First-principles data

Compound & Space group & System & Method & Remark & Result \\
\hline
rutile SnO2 & P42/mnm & -2% uniaxial strain along [100] & GGA-PBEsol & - & directionally averaged hole effective mass (harmonic mean) 1.685 m_0; energy relative to the unstrained structure 1.781 meV atom⁻¹; axial stress under uniaxial loading (tensile positive) -2.024 GPa \\
monoclinic indium gallium aluminum oxide (InGa2AlO6) & Cm & - & MACE-MPA-0+D3(BJ) (machine-learned potential) & without LO-TO splitting & top zone-centre optical mode 730 1/cm \\